Within r2SCAN+rVV10 with HSE06 band edges, tetragonal MgF<sub>2</sub> (100)/tetragonal BaZrN<sub>2</sub> (001) is found to have a VBM of MgF<sub>2</sub> relative to BaZrN<sub>2</sub> of -8.57 eV and a CBM of MgF<sub>2</sub> relative to BaZrN<sub>2</sub> of -0.92 eV.
Within r2SCAN+rVV10, Pm-3m TiRu(100) on Pm-3m Ti3InN(100) is found to have a separation work of 6.13 J m-2, a shortest interfacial contact distance of 2.07 Å and a Φ(TiRu) − Φ(Ti<sub>3</sub>InN) of 0.34 eV.
Within r2SCAN+rVV10 with HSE06 band edges, rhombohedral RbTmS<sub>2</sub> (10-11)/cubic Si (100) (remark: 4f levels left out) is found to have a VBM of RbTmS<sub>2</sub> relative to Si of -1.73 eV and a CBM of RbTmS<sub>2</sub> relative to Si of 0.34 eV.
an Au (111)/Al<sub>2</sub>SiO<sub>5</sub> (101) stack was studied in r2SCAN+rVV10, where its vertical distance across the interface equals 2.18 Å.